Calculated properties

Calculations on Co6 Sn6 Ti1 [P6/mmm, hexagonal] with DFT (r2SCAN) yield a mean Bader charge (Ti) of 1.20 e, a mean Bader charge (Co) of -0.21 e and a mean Bader charge (Sn) of 0.01 e. Calculations on F5 Ni1 Sr1 [P212121, orthorhombic] with r2SCAN+U yield a mean Bader charge (Sr) of 1.77 e, a mean Bader charge (Ni) of 1.73 e and a mean Bader charge (F) of -0.70 e.